Simulation summary

crystal & space group & case & functional & remark & result \\
\hline
InAl3N4 & Pm & -2% biaxial strain in the (010) plane & PET-OMAD-S (machine-learned potential) & - & average volume per atom 11.3 A^3/atom \\
TiGe$_{2}$O$_{6}$ & P-31m & - & rigid-ion Morse (force field) & - & Voigt–Reuss–Hill shear modulus 130.9 GPa; E$_{VRH}$ 332.6 GPa; C$_{11}$ 456.9 GPa; C$_{12}$ 177.3 GPa; C$_{13}$ 135.6 GPa; C$_{33}$ 379.5 GPa \\
In$_{2}$Ga$_{2}$AsP$_{2}$Sb & P2 & biaxial ε$_{∥}$ = +1%, (100) plane & DFT (LDA) & - & average volume per atom 25.1 A^3/atom \\
CsRbThBaS$_{4}$ & P2/m & - & DFT (PBEsol) & without LO-TO splitting & top zone-centre optical mode 279 cm⁻¹ \\